DFT results

1. RhAl (CsCl prototype), Σ5 (310)[001] symmetric tilt GB, Ta on Al site, Al substitutional site, 1.3 Å off the boundary plane, 1 solute/0.84 nm²: DFT (r2SCAN) (remark: not checked against measurements) E_seg relative to a substitutional site in bulk RhAl (negative if bound) -0.23 eV